Computed values

With a dielectric-dependent hybrid + SOC, we obtain for the Ba0.5Ca0.5SnO3–Y0.5Bi0.5ScO3 heterointerface, (001) orientation, at the in-plane lattice constant of GdScO3 (remark: this method failed a lab check: barrier for electrons) a ΔEc (Y0.5Bi0.5ScO3 relative to Ba0.5Ca0.5SnO3) of 1.736 eV.
Calculations on LaSe on top of GaN(0001) with r2SCAN yield an interfacial energy γ of 1.04 J/m².